First-principles data

Compound, Space group, Functional, "Undoped conductivity over relaxation time (best conducting, 600 K) [×10¹⁸ per Ω m s]", "Undoped conductivity over relaxation time (best conducting, 900 K) [×10¹⁸ per Ω m s]", "Undoped conductivity over relaxation time (second, 600 K) [×10¹⁸ per Ω m s]", "Undoped conductivity over relaxation time (second, 900 K) [×10¹⁸ per Ω m s]", "Undoped conductivity over relaxation time (third, 600 K) [×10¹⁸ per Ω m s]", "Undoped conductivity over relaxation time (third, 900 K) [×10¹⁸ per Ω m s]"
Ca2AgScTe4, P2/m, HSE06 + SOC, 0.0060, 0.13, 0.0030, 0.065, 0.00063, 0.013